DFT results

When VNbS4 (P-6m2) is calculated with HSE06, the calculated VBM–CBM gap is 0.00 eV.
We ran PBEsol on Sc2InAl2N5 (Immm) (at 1.5 GPa) and found that its mean atomic volume is 10.4 Å³/atom.
When ordered Mg$_{0.5}$Cd$_{0.25}$Zn$_{0.25}$O (#123) (uniaxial [110] strain of -2%) is calculated with PET-OMat-S (machine-learned potential), the mean atomic volume is 11.0 Å³/atom.
We ran SevenNet-0 (machine-learned potential) on Mg2CdWO6 (Imm2) (remark: without LO-TO splitting) and found that its highest phonon wavenumber at q = 0 (without LO–TO splitting) is 808 cm-1.
When wurtzite CdS (uniaxial [11-20] strain of +2%) is calculated with PBEsol, the a is 4.109 Å, the cell length c is 6.669 Å, the density is 4.850 g/cc, the mean nearest-neighbour distance is 2.520 Å, the d$_{min}$(Cd–first shell) is 2.520 Å and the largest Cd–ligand distance in the first coordination shell is 2.526 Å. Measurements on unstrained CdS (greenockite, hexagonal, P63mc) find a density of 4.82 g/cm³. Measurements on unstrained CdS (wurtzite, P63mc) find a = 4.137, c = 6.717 Å.
We ran LDA on ScGe$_{2}$BiSe$_{5}$ (#156) (ε$_{biax}$ = +2% in the (0001) plane, all other strains zero) (remark: doubtful) and found that its near-Fermi-level density of states (DOS, window half-width ≈ 0.2 eV) is 0.181 states/eV per atom.
When LiC (Immm) (-1.5% biaxial strain in the (100) plane) is calculated with PBE, the total (electronic + ionic) dielectric constant is 6.2.
We ran PBEsol on Li$_{2}$VNbO$_{6}$ (#83) and found that its mean atomic volume is 10.3 Å³/atom.
When ordered In$_{0.5}$Ga$_{0.5}$N (#123) is calculated with revPBE, the elastic tensor component C$_{44}$ is 133.8 GPa.
We ran WC on α-MnS (remark: not the ground state) and found that its net magnetization is 2.16 Bohr magnetons per atom.
We ran MS2 on CrB-type YSi ((100) in-plane biaxial strain of -1.2%) and found that its near-Fermi-level density of states (DOS, window half-width ≈ 0.2 eV) is 0.487 states/eV per atom and its average Fermi velocity is 4.665 10⁵ m/s.
When cubic HfO2 (Fm-3m) is calculated with LDA, the electron effective mass is 0.78 m₀.
When Sn$_{2}$CGe (#156) is calculated with PBE, the frequency of the lowest Γ-point optical mode (negative values denote imaginary frequencies) is 46.42 cm-1.
When Fe2AsI (P-6m2) is calculated with PBE, the net magnetization is 0.96 Bohr magnetons per atom.
When LaTaO4 (Cmmm) is calculated with r²SCAN, the density is 7.181 g/cc, the mean nearest-neighbour distance is 2.053 Å, the a is 7.257 Å, the lattice parameter b is 7.452 Å, the cell length c is 3.283 Å and the avg. NN distance at the La site (6 neighbors) is 2.390 Å.
We ran r²SCAN on BeO (#136) ((001) in-plane biaxial strain of +1%) and found that its calculated lowest direct bandgap is 7.975 eV. Measurements on unstrained BeO (wurtzite, P63mc) find a band gap of 10.63 eV (77 K, direct).
When InGaAlAs$_{3}$ (#156) is calculated with PBEsol, the bulk modulus K is 65 GPa.
When AuGaO$_{2}$ (#194) is calculated with PBE, the elastic tensor component C$_{44}$ is 28.75 GPa, the Voigt-Reuss-Hill Poisson ratio ν$_{VRH}$ is 0.340, the aggregate compressional wave velocity V$_{P}$ is 4.761 km s⁻¹, the v$_{t}$ (polycrystal) is 2.343 km s⁻¹ and the θ$_{D}$ from the mean sound velocity is 337.0 K.
We ran r²SCAN on Cd$_{2}$PbSnS$_{4}$ (#65) (at the lattice parameters of Hg$_{2}$PbSnS$_{4}$) and found that its mean nearest-neighbour distance is 2.823 Å and its avg. NN distance at the Cd site (6 neighbors) is 2.845 Å.
We ran PBEsol on Sr$_{6}$Ru$_{2}$ZnO$_{12}$ (#12) ((001) in-plane biaxial strain of -1.2%) and found that its mean atomic volume is 13.3 Å³/atom.
We ran PBE on YScO$_{3}$ (#167) and found that its hole effective mass m$_{h}$* harmonically averaged over directions is 0.776 m₀.
When MoVSn$_{2}$Se$_{8}$ (#6) ((001) in-plane biaxial strain of +0.8%) is calculated with rev-vdW-DF2, the mean atomic volume is 23.4 Å³/atom.
When Eu$_{6}$Zn$_{23}$Si (#225) is calculated with PBE+U, the net magnetization is 0.00 Bohr magnetons per atom.
We ran MEAM (force field) on fcc Pd and found that its G$_{H}$ is 49.76 GPa, its VRH-averaged elastic modulus E is 137.6 GPa, its E − E$_{hcp}$ is -19.97 meV per atom, its Voigt-Reuss-Hill Poisson ratio ν$_{VRH}$ is 0.383, its aggregate compressional wave velocity V$_{P}$ is 4.673 km s⁻¹ and its v$_{t}$ (polycrystal) is 2.035 km s⁻¹. Measurements on Pd (Fm-3m) find a shear modulus of 43 GPa (polycrystal), a Young's modulus of 112 GPa, a Poisson's ratio of 0.393 (polycrystal, static optical interferometry), a longitudinal speed of sound of 4540 m/s (fcc, 293 K) and a transverse speed of sound of 1900 m/s (fcc).
We ran PBEsol on orthorhombic perovskite TiFeO$_{3}$ ((100) in-plane biaxial strain of -1%) (remark: not the ground state) and found that its a is 5.249 Å, its lattice parameter b is 7.329 Å, its cell length c is 5.047 Å, its density is 5.190 g/cc, its mean nearest-neighbour distance is 1.966 Å and its d$_{min}$(O–first shell) is 1.954 Å. Experimentally, unstrained TiFeO3 (ilmenite, R-3) has a density of 4.7 g/cm³ (from specific gravity).
When Fe$_{3}$PtNi$_{4}$ (#166) is calculated with MACE-MPA-0 (machine-learned potential), the elastic tensor component C$_{44}$ is 72.61 GPa.
When stannite Cu$_{2}$HgSiTe$_{4}$ (#121) is calculated with LDA (remark: doubtful: the gap is so narrow that the bands may be crossed or inverted), the calculated VBM–CBM gap is 0.13 eV.
When alpha-cristobalite SiO2 (P41212) is calculated with rigid-ion Morse (force field), the energy difference ΔE with respect to the P63/mmc phase is -14.67 meV per atom.
When BaSrHf2O6 (P4/mmm) (-1% uniaxial strain along [110]) is calculated with PBE (remark: doubtful: the cells may differ in a second way, such as a distortion that only some of them made, so their differences needn't come from the stated change), the a is 5.881 Å, the cell length c is 4.195 Å, the density is 7.758 g/cc, the mean nearest-neighbour distance is 2.231 Å, the d$_{min}$(Sr–first shell) is 2.767 Å and the largest Sr–ligand distance in the first coordination shell is 3.118 Å.
We ran PBE+D3(BJ) on SbNbCl$_{4}$I$_{4}$ (#44) and found that its mean atomic volume is 31.8 Å³/atom.
We ran SevenNet-l3i5 (machine-learned potential) on Sr$_{3}$Zr$_{2}$SnO$_{9}$ (#123) and found that its formation energy per atom is -2.86 eV atom⁻¹.
When Cd$_{2}$HgS$_{2}$Se (#156) ((0001) in-plane biaxial strain of +0.8%) is calculated with PBE+D3(BJ), the mean atomic volume is 26.9 Å³/atom.